amorphous In2O3, In atom (bonded to 5 O; 2.81 Å from the defect) at interstitial H (charge -1; as H on metal; nearest metals In at 1.9 Å, In at 2.0 Å, In at 2.8 Å, In at 2.8 Å and In at 3.3 Å) by DFT-r2SCAN (remark: not checked against measurements; a learned potential made the glass; usually not the lowest form at this charge; without the cell's charged background, about 0.2 eV higher per unit of positive charge; with the core hole its sign may differ) => initial-state In 1s binding-energy shift (relative to its element's mean in the defect-free film) -0.17 eV, initial-state In 1s binding-energy shift (relative to the same atom without the defect) -0.09 eV
densified amorphous SiO2, reaction Si-O + HF → Si-F + H-O of one molecule with one Si-O bond, at one 1.64 Å bond picked for a low product, with the attacked Si bonded to 4 O, and the leaving O to 2 Si at an angle of 123° to the bond, with the molecule beside it, before it reacts by r2SCAN+rVV10 (remark: the glass is a bond-switching model) => Bader charge of the attacked Si 3.26 e, Bader charge of the leaving O -1.63 e, Bader charge of the molecule's F -0.79 e, Bader charge of the transferred H 0.76 e
gas-phase reaction CuCl(PEt3) → CuCl + PEt3 by a collision-limit estimate on PBE0-D3(BJ) (remark: not checked against measurements) => log10 of an upper bound on the high-pressure rate constant in s⁻¹ (200 °C) -7.7, log10 of an upper bound on the high-pressure rate constant in s⁻¹ (300 °C) -3.2, log10 of an upper bound on the high-pressure rate constant in s⁻¹ (400 °C) 0.0
SiC (silicon carbide) (space group F4̄3m, no. 216), Ge_Si at the ESF on the (111) plane, defect charge of 0 by PBEsol on r2SCAN geometries (remark: not checked against measurements) => segregation energy (on the site nearest the fault plane, negative if bound) 0.016 eV, segregation energy (on the lowest site near the fault, negative if bound) -0.017 eV
loss of a C atom from CHC* to the Al-terminated RuAl(100) surface, leaving CH* + C* by rev-vdW-DF2 (remark: this method missed its lab check) => activation barrier from the adsorbed reactant 1.72 eV
ordered Hf₀.₅Zr₀.₅O₂ (space group Pc, no. 7), point defect Pt_Hf, μ_tot(q = -2) = 0 μB, μ_tot(q = -3) = 1 μB, q = -3 in a metastable atomic configuration by HISS (remark: one charge is never the lowest (negative U); such values missed their lab check) => vertical photoionization energy (electron release from charge -3) 2.60 eV
amorphous InGaZnO4 (cooled at 270 K/ps), In atom (bonded to 6 O; 3.94 Å from the defect) at an O vacancy (charge +2; the missing O was bonded to 1 In, 1 Ga and 1 Zn; nearest metals Zn at 2.0 Å, In at 2.3 Å, Ga at 2.5 Å, Zn at 3.1 Å and In at 3.3 Å) by DFT-r2SCAN (remark: not checked against measurements; a learned potential made the glass; without the cell's charged background, about 0.2 eV higher per unit of positive charge; with the core hole its sign may differ) => initial-state In 1s binding-energy shift (relative to its element's mean in the defect-free film) 0.15 eV, initial-state In 1s binding-energy shift (relative to the same atom without the defect) 0.05 eV
reaction [TaO(OH)₃(H₂O)₂] + H₃PO₄ ⇌ [Ta(HPO₄)(OH)₃(H₂O)₂] + H₂O in aqueous solution, ligand, in any protonation state: phosphate by PBE0-D3(BJ)/SMD//B3LYP-D4 with 12 explicit outer waters (remark: not checked against measurements, and ωB97M-V/SMD's mean absolute error on binding constants is 1.8 log units) => log10 of the equilibrium constant at 25 °C 5.8